PtFe2 (space group Fm-3m, no. 225)
functional: LDA
net magnetization: 2.0 Bohr magnetons per atom

InFeB2O6 (space group R-3, no. 148)
functional: TASK
remark: not the ground state
net magnetization: 0.5 Bohr magnetons per atom

Ag2CoSn (space group P63/mmc)
functional: BLYP
remark: doubtful
net magnetization: 0.0 Bohr magnetons per atom

Co (space group R-3m, no. 166)
functional: r2SCAN
net magnetization: 1.8 Bohr magnetons per atom
expt.: Co (P63/mmc): saturation moment per atom = 1.7 μB (0 K)

W2NbVTe8 (space group Imm2)
functional: r2SCAN
net magnetization: 0.2 Bohr magnetons per atom

NiAuAg2 (space group R3m, no. 160)
functional: HSEsol
net magnetization: 0.2 Bohr magnetons per atom

Co4Pt2Ni2Al3Si (space group Fmm2)
functional: r2SCAN
remark: doubtful: the cell isn't fully relaxed
net magnetization: 0.3 Bohr magnetons per atom

Mn4Pd4Ge (space group I4/mmm)
functional: r2SCAN
remark: not the ground state
net magnetization: 1.9 Bohr magnetons per atom

MnSe2 (space group P-3m1, no. 164), lattice fixed to that of MnS2
functional: HSE06
net magnetization: 1.0 Bohr magnetons per atom
expt.: MnSe2 (P-3m1): saturation moment per atom = 1.3 μB (monolayer, film, approximate, MBE-grown on GaSe-seeded GaAs)

GdAgGa2Al (space group I-4m2, no. 119)
functional: LDA (VWN)
net magnetization: 1.4 Bohr magnetons per atom

ScTiFe2Re2 (space group Imm2)
functional: HSE06
remark: doubtful
net magnetization: 0.8 Bohr magnetons per atom

FeCoNi2 (space group P4/mmm, no. 123), +2% biaxial strain parallel to (001)
functional: OFR2
net magnetization: 1.4 Bohr magnetons per atom

TaFeNi2 (space group I4/mmm, no. 139)
functional: HSE06
net magnetization: 0.7 Bohr magnetons per atom

B2 NiMn (space group Pm-3m), +4.5% uniaxial strain along [111]
functional: r2SCAN-L
net magnetization: 2.3 Bohr magnetons per atom

Co4PtNi (space group P6/mmm, no. 191), pressurized to 12 GPa
functional: PBEsol
net magnetization: 1.3 Bohr magnetons per atom

MnScAlS2Se2 (space group P1, no. 1)
functional: PBEsol
net magnetization: 0.7 Bohr magnetons per atom

CdNiC2O6 (space group R-3, no. 148), +2% biaxial strain parallel to (0001)
functional: sX-LDA
net magnetization: 0.2 Bohr magnetons per atom

Cu2CrScO4 (space group C2/m)
functional: mBEEF
net magnetization: 0.0 Bohr magnetons per atom

Ti3Mn2Fe (space group P4/mmm, no. 123), -1.5% biaxial strain parallel to (001)
functional: r2SCAN
remark: doubtful
net magnetization: 0.3 Bohr magnetons per atom

Ba2Cu2CoO2S2 (space group I4/mmm)
functional: PBEsol
net magnetization: 0.2 Bohr magnetons per atom

spinel Ni2GeO4, pressurized to 16 GPa
functional: HSE12s
net magnetization: 0.6 Bohr magnetons per atom

CuC2N2S2 (space group C2/m)
functional: rVV10
net magnetization: 0.1 Bohr magnetons per atom

CuMnAs (space group P4/nmm)
functional: r2SCAN
remark: not the ground state; doubtful: it relaxed to a cell whose proportions differ from the given one's by over 8%
net magnetization: 1.5 Bohr magnetons per atom

FeSb2 (space group I4/mcm, no. 140)
functional: HSE06
net magnetization: 1.0 Bohr magnetons per atom